Within TASK on r2SCAN+rVV10 geometries, a shorted metal-ferroelectric-metal structure of Pca2_1 Hf0.5Zr0.5O2(111) with Ru(0001) as top and bottom electrodes (6 cation planes thick, ordered alloy, hcp Ru strained to fit the film, abrupt single-domain model, polarization counted from cubic fluorite, with La in place of all the outermost cations and 1/2 O removed for each outermost cation at its top interface, polarized away from the top interface) (remark: not checked against measurements) is found to have a Φ_n(top interface) − Φ_n(stoichiometric top interface) of 0.65 eV.